According to LAK, BiPd₃ (Pmma) (r²SCAN geometry, cell setting with c < b < a) has a specific Sharvin conductance, (111) plane of 0.412 ×10¹⁵ S/m².
At the HSE06 on r2SCAN+rVV10 geometries level, anatase TiO₂ co-doped with 1 Ta on Ti and 1 N on O sites per 16 formula units (lowest-energy config. found, stress σ = 0) (remark: the same calculation in r2SCAN+rVV10 missed its lab check; these methods wrongly put other TiO2 phases below rutile) shows a relative phase energy E − E(rutile) of -98.5 meV per formula unit.
According to r2SCAN+rVV10, the reaction Zr-O-H* + HfCl4 → Zr-O-HfCl3* + HCl (next cycle's ligand exchange; following O-H* + ZrCl4 → O-ZrCl3* + HCl and then O-ZrCl3* + H2O → O-ZrCl2(OH)* + HCl and then O-ZrCl2(OH)* + H2O → O-ZrCl(OH)2* + HCl and then O-ZrCl(OH)2* + H2O → O-Zr(OH)3* + HCl; the grafted Zr is bonded to one O and one OH of the surface) on α-cristobalite SiO₂(101) terminated by 4.9 non-geminal single silanol groups per nm² (periodic surface cell, 1.63 nm²) has a product-state bond length of the newly formed Hf–O bond of 2.11 Å.
According to r2SCAN ΔSCF on r2SCAN+rVV10 geometries, a C atom (in C2H5Zn; bonded to 2 H, C and Zn) of reacted ZnEt2 (split into C2H5Zn (on Mo) and C2H5 (on Mo)) on Mo(110) with one threefold-site O atom per two top-layer Mo atoms (2×1 periodicity) (0.89 nm⁻² coverage) (remark: its lab check passed, but had no case like this; other products may be lower) has a binding energy of the C 1s photoemission line (zero at the Fermi level, calibrated using one measured line) of 283.11 eV.
According to r2SCAN on HSE06 geometries, Fe incorporated on the In sublattice in bixbyite In₂O₃ (Ia3̄) (charge +1, spin 2, on the In site with 6 O at a mean 2.19 Å, about C2 symmetry, nucleus: In with 6 O at 2.12 to 2.39 Å, 3.85 Å from the atom with the most spin, mean of 2 alike) has an indium-115 quadrupole coupling constant eQV_zz/h of 239 MHz and an atomic spin population (Voronoi partitioning) of 0.003 electrons.
At the ωB97X-D3(BJ) level, gaseous TiCl3(OAc)⁺ (doublet, cation of: (acetato)trichlorotitanium) shows a shortest distance from the central titanium atom to a ligand chlorine atom of 2.104 Å, a maximum centre-to-ligand Ti–Cl distance of 2.281 Å, a Ti–O interatomic distance (central atom to ligand) of 1.944 Å, a min ∠Cl-Ti-Cl of 69 degrees, a maximum Cl–Ti–Cl valence angle of 112 degrees and a minimum Cl-Ti-O angle of 96 degrees.
According to LDA, anatase TiO₂ co-doped with 2 Sc on Ti and 2 F on O sites per 8 formula units (lowest-energy configuration found, relaxed to zero stress, space group C2/m, parent anatase axes with a ≤ b) (remark: the same calculation in PBEsol on the r2SCAN+rVV10 structure missed its lab check) has an ion-clamped dielectric constant in the a direction of 5.34, an ion-clamped dielectric constant along b of 5.86 and a high-frequency dielectric constant along c of 4.92.
At the optB88-vdW//r2SCAN+rVV10 level, the reaction HfCp2Cl2 → Hf(C5H5)2Cl* + Cl* (HfCp2Cl2 = dichlorobis(cyclopentadienyl)hafnium) at a full inhibitor layer of (dimethylamino)trimethylsilane (bound by SiMe3(NMe2) → SiC5H14N* + ½ H2; 2.0 per nm²), less one molecule per cell, on bare W(110) (1.48 nm² cell) (remark: not checked against measurements) shows a reaction energy to the adsorbed products, relative to the separated reactants of -1.72 eV.
According to transition-state theory on PBEsol with r2SCAN+rVV10's prefactor, an individual Cu adatom on Cu(100) with a 25% monolayer coverage of N (remark: not checked against measurements; the added element's arrangement is assumed) has a k_hop per path along the easiest direction (T = 25 °C) of 0.15 s⁻¹, a k_hop per path along the easiest direction (T = 100 °C) of 77 s⁻¹, a k_hop per path along the easiest direction (T = 250 °C) of 93000 s⁻¹ and a k_hop per path along the easiest direction (T = 400 °C) of 4.7e+06 s⁻¹.
At the r2SCAN with HSE06 band edges level, an interstitial W atom in zinc-blende AlP (remark: a lower state may be missing; a charge may not be stable) shows a most positive stable charge state of 3 e.
According to r2SCAN, an O atom (bonded to 2 Ga and 1 Zn; to 1 In, 2 Ga and 1 Zn without the defect; 2.64 Å from the defect) at interstitial H (charge -1; as a hydroxyl; nearest metals Ga at 2.5 Å, Ga at 2.6 Å, Zn at 2.6 Å, In at 2.7 Å and Ga at 2.8 Å) in a-InGaZnO₄ (cooling rate 270 K/ps) (remark: such values missed their lab check; a learned potential made the glass; it may ionize in a larger cell; metals trap two of the electrons, and in HSE06 such forms are almost never as stable as charge +1; includes a lasting rearrangement of the glass) has an oxygen-17 quadrupolar coupling C_Q of 3.21 MHz and an electric-field-gradient (EFG) asymmetry η of 0.54.
According to ωB97M-V//ωB97X-D3(BJ) (ωB97X-V for some structures), the reaction of MoF₆ with HCOOH to form Mo(HCOO)F₅ and HF in the gas phase (remark: this method missed its lab check on activation energies) has an enthalpy of the singlet transition state relative to the separated reactants at 298 K of 42.5 kJ mol⁻¹.